Within HSE06 + one-dimensional multiphonon theory, a F_Te center in zinc-blende cadmium(II) telluride (F-43m, #216) (spin-polarized, total moment 1 μB at charge state 0 and 0 μB at charge state -1) (remark: one charge is never the lowest (negative U); it has rearranged away from the named sites; from an extrapolated curve; other routes probably dominate; such values missed their lab check badly, and real capture can be far faster) is found to have a hole-capture cross section of the -1 charge state at 300 K, direct multiphonon process of 1.2e-16 cm², a hole-capture cross section of the -1 charge state at 150 K, direct multiphonon process of 5.1e-18 cm², a hole-capture cross section of the -1 charge state at 450 K, direct multiphonon process of 5.2e-16 cm², a direct multiphonon rate coefficient for hole capture at T = 300 K into the defect with initial charge q = -1 of 1.5e-09 cm³/s and a local Arrhenius activation energy of the cross-section for capturing a hole at charge -1, near 300 K of 0.11 eV. CH3O adsorbed on Rh(111) precovered with 1.9 acac per nm² (1.57 nm² cell, acac: acetylacetonate) was studied in r2SCAN+rVV10//rev-vdW-DF2 (remark: the same calculation in rev-vdW-DF2 missed its lab check on clean surfaces; the slab's lower magnetic state isn't used; the clean surface's cell may differ in width), where its ΔE_ads relative to the clean surface (positive = weaker adsorption) equals 0.00 eV. Within LAK on r2SCAN geometries, an O atom (bonded to 4 Zn at 1.92 to 2.04 Å) (the higher in coupling of 2 such) in amorphous In-Zn-O with In:Zn = 1:5 (pristine, quenched model 3) (remark: such values missed their lab check; a learned potential made the glass; the sign means little, as η is near 1) is found to have a ¹⁷O NMR quadrupolar coupling parameter C_Q of -1.15 MHz. The reaction Mg(C5H5)2(g) → MgC5H5* + C5H5* (dissociative adsorption; MgC5H5 goes to the N atom and C5H5 to the In atom) at two top atoms that face each other across a trough (bare In and bare N) on clean InN(11-20) (1.40 nm² cell) was studied in RPBE//r2SCAN+rVV10 (remark: not checked against measurements), where its E_ads before reaction (negative = bound) equals -0.24 eV and its E(product) − E(separated reactants) equals 0.88 eV. The reaction SiCl4 → SiCl3* + Cl* (dissociative adsorption) on unpassivated Co(0001) surface (cell cross-section 0.84 nm² parallel to the surface) was studied in transition-state theory on rev-vdW-DF2//r2SCAN+rVV10 (remark: r2SCAN+rVV10 missed its lab check on barriers), where its base-10 logarithm of the rate constant (s⁻¹) at 300 °C, with the adsorbed state as the initial state equals 8.6 and its base-10 logarithm of the rate constant (s⁻¹) at 400 °C, with the adsorbed state as the initial state equals 9.2. The Zr_Y–Zr_Y center in cubic yttrium(III) oxide (Ia-3, #206) (lowest-energy structure taken separately for each charge) was studied in DD-r2SCAN (remark: not checked against measurements), where its relaxation volume in charge state 0 equals -9.6 Å^3, its (dE_f/dε_∥)_min over orientations, (001) biaxial strain, tension positive, q = 0 equals 81 meV/%, its largest (most positive or least negative) strain derivative of the formation energy among defect orientations, (001) biaxial tension, q = 0 equals 114 meV/%, its dE_f/dε for uniaxial stress ∥ [110] (ε > 0 in tension, q = 0, min. over orientations) equals 7 meV/% and its strain derivative of the defect formation energy for uniaxial stress along [110] (tensile strain positive), charge state 0, maximum over defect orientations equals 66 meV/%. Within r2SCAN+rVV10, a surface Zr atom (bonded to 2 H and 6 O; 1.7 Å below the adsorbate-free surface's top heavy atom) beside intact adsorbed SiH3(NiPr2) on hydroxylated (-111) surface of monoclinic ZrO2 with 4.5 bridging OH groups per nm² (0.75 nm⁻² coverage) (remark: a bond of the surface opens) is found to have a shortest Zr–H bond length of 1.94 Å, a distance from Zr to its farthest bonded H neighbor of 2.06 Å, a shortest Zr–O bond length of 2.04 Å and a distance from Zr to its farthest bonded O neighbor of 2.37 Å. Within rev-vdW-DF2, the dissociation of adsorbed PF3 into adsorbed PF2 and F on Pt(111) is found to have a r(P···F) of the scissile bond in the transition structure of 2.40 Å, a transition-state imaginary-mode wavenumber with immobile slab atoms, sign dropped of 143 1/cm, a net Bader charge of the adsorbate at the transition state of -0.16 e and a ZPE correction to E_a,fwd of -0.06 eV. Within HSE06 on r2SCAN+rVV10 geometries, Y-doped polar orthorhombic HfO2 (Pca2₁) with Y on 12.5% of cation sites and charge-compensating vacancies on 3.12% of O sites (Hf28Y4O62 SQS supercell, one configuration, matched to the polar phase's (001) plane at -2% biaxial strain, own lowest-energy orientation) (remark: not checked against measurements) is found to have a ΔE_HOMO relative to the polar Pca2_1 film, aligned at the anions of -0.11 eV and a conduction band minimum relative to that of the polar Pca21 film (aligned at the anions) of -0.21 eV. the reaction Al(CH3CH(CH2)CH3)2(CH3)* → Al(CH3CH(CH2)CH3)2* + CH3* on Al-terminated D023-ZrAl3(110) was studied in harmonic transition-state theory on optB88-vdW//rev-vdW-DF2 (remark: the same calculation in rev-vdW-DF2 missed its lab check on barriers), where its log₁₀ of the forward rate constant k_f (s⁻¹) at 200 °C equals 12.6, its log₁₀ of the forward rate constant k_f (s⁻¹) at 300 °C equals 12.7, its log₁₀ of the forward rate constant k_f (s⁻¹) at 400 °C equals 12.7, its log10(k_rev/s⁻¹) at 300 °C, per site at unit coverages equals 10.4 and its log₁₀ of the surface reaction probability per collision from the gas phase at 300 °C equals 0.0. The Vac_O–Al_La center in hexagonal lanthanum(III) oxide (P-3m1, #164) (charge -2, spin 1, on the O site with 4 La at a mean 2.39 Å, about C1 symmetry, nucleus: La with 6 O at 2.38 to 2.84 Å, with the most spin) was studied in HSE06 (remark: hardly checked against measurements for such a metal; the ground state is unsure; probably depends on the cell's size; the orbital term is left out, and may be large; the isotropic part lacks core polarization), where its isotropic hyperfine constant a_iso of ¹³⁹La equals 37.5 MHz and its anisotropic HF constant b of ¹³⁹La (defined by A∥ = a + 2b) equals 7.03 MHz. Within r2SCAN+rVV10, N2O adsorbed on bare In0.5Ga0.5As(110) (coverage 0.69 per nm², intact) (remark: the alloy is an ordered stand-in) is found to have a net Bader charge of the adsorbate of -0.03 e and an E_vac(after adsorption) − E_vac(before adsorption) of -0.18 eV.